W2MoN3 (P3m1), +2% biaxial strain in the (0001) plane; PBE; strain along the (0001) plane normal -1.468 %
rhombohedral Hf$_{3}$Zr$_{2}$N$_{5}$ (R-3m, No. 166), biaxially strained by -1.5% in the (0001) plane; PBE; strain along the (0001) plane normal 1.310 %
trigonal Mo$_{4}$S$_{5}$Se$_{3}$ (P3m1, No. 156), biaxially strained by +2.4% in the (0001) plane; PBE+D3(BJ); strain along the (0001) plane normal -0.841 %
hexagonal ZrWC$_{2}$ (P-6m2, No. 187), biaxially strained by -1.2% in the (0001) plane; PBEsol; strain along the (0001) plane normal 0.463 %
Sc2InGaO6 (R3), +1.5% biaxial strain in the (0001) plane; r²SCAN; strain along the (0001) plane normal -1.387 %
RuCo3GeSi3 (R3), -1.5% biaxial strain in the (0001) plane; PBEsol (remark: doubtful); strain along the (0001) plane normal 1.279 %
trigonal NbWCN (P3m1, No. 156), biaxially strained by -1.2% in the (0001) plane; PBE; strain along the (0001) plane normal 0.569 %
trigonal Ta$_{3}$Mo$_{3}$C$_{4}$ (P3m1, No. 156), biaxially strained by +1.6% in the (0001) plane; PBE; strain along the (0001) plane normal -1.154 %
Sb2SeTe2 (R3m), +0.8% biaxial strain in the (0001) plane; PBE+D3(BJ); strain along the (0001) plane normal -0.896 %
rhombohedral Y$_{2}$Sc$_{3}$N$_{5}$ (R-3m, No. 166), biaxially strained by -1.5% in the (0001) plane; PBE; strain along the (0001) plane normal 0.674 %
calcite-type zinc carbonate, biaxially strained by +0.8% in the (0001) plane; r²SCAN; strain along the (0001) plane normal -0.794 %
4H-ZnS (P63mc), +3.6% biaxial strain in the (0001) plane; PBE; strain along the (0001) plane normal -2.024 %
rhombohedral Zn$_{7}$S$_{4}$Se$_{3}$ (R3m, No. 160), biaxially strained by -0.75% in the (0001) plane; PBEsol; strain along the (0001) plane normal 0.478 %
hexagonal Zr$_{4}$InAlN$_{2}$ (P-6m2, No. 187), biaxially strained by -1% in the (0001) plane; PBEsol; strain along the (0001) plane normal 0.849 %
rhombohedral HfTa$_{2}$Nb$_{2}$C$_{5}$ (R-3m, No. 166), biaxially strained by -4.5% in the (0001) plane; PBE; strain along the (0001) plane normal 3.274 %
SiC3 (R3m), +0.75% biaxial strain in the (0001) plane; PBEsol; strain along the (0001) plane normal -0.155 %